First-principles data

| Compound | Symmetry | System | Theory | Result |
|---|---|---|---|---|
| ordered Hf₀.₅Zr₁.₅N (10-11) surface | P-3m1, #164 | - | r2SCAN | specific surface energy 1.90 J/m^2 |
| Heusler YbAu₂In (111) surface | - | - | r2SCAN+rVV10 | specific surface energy 1.22 J/m^2 |
| Ti2VMo2 | R-3m | - | r2SCAN | ρ 7.29 g/cm³; signed distance to the hull of all other phases (positive above) 40 meV per atom; atomization energy per atom 5.11 eV/atom; electronic DOS g(EF) 1.10 per eV per atom |
| Mg₅CdS₆ | P31m, #157 | - | r2SCAN | magnetic moment 0.00 μB per atom |
| La4Pb2Bi | I-42d | - | r2SCAN+rVV10 | modulus of rigidity (G) 26 GPa; Young's modulus E 67 GPa |
| tetragonal CdP₂ | - | neutral Cd vacancy | r2SCAN | vacancy-induced change in total magnetic moment 1.97 Bohr magnetons |
| La₄Ge₂Bi (321) surface | I-42d, #122 | - | r2SCAN+rVV10 | specific surface energy 1.02 J/m^2 |
| Zn8Ta7O24(AsO4) | Cm | - | r2SCANh | calculated Eg^SOC 5.00 eV; ρ 6.61 g/cm³; signed distance to the hull of all other phases (positive above) 93 meV per atom |
| YZrSb (001) surface | I4/mmm, #139 | - | RPBE | E_ads(H) from RPBE -0.335 eV |
| CePdAs (10-12) surface | P6₃/mmc, #194 | - | r2SCAN+rVV10 | specific surface energy 1.21 J/m^2 |
| epsilon-Ti2N | P42/mnm | (211) surface | PBEsol | workfunction 3.40 eV |
| Zr₃Cd₃O | Fd-3m, #227 | - | r2SCAN+rVV10 | ρ 8.18 g/cm³; signed distance to the hull of all other phases (positive above) 39 meV per atom; atomization energy per atom 4.46 eV/atom; electronic DOS g(EF) 0.54 per eV per atom |